Simulation summary

According to r2SCAN+rVV10, a surface O atom (bonded to 2 Si, and to Hf of the adsorbate; 2.2 Å below the adsorbate-free surface's top heavy atom) beside intact adsorbed HfCl4 on α-cristobalite-type SiO$_2$(101) with a surface OCH$_3$ concentration of 4.9 × 10¹⁸ m⁻² (0.61 nm⁻² coverage) has a length of the shortest oxygen–silicon bond of 1.64 Å, a longest O–Si bond length of 1.66 Å and a substrate–adsorbate bond distance d(O–Hf) of 2.51 Å.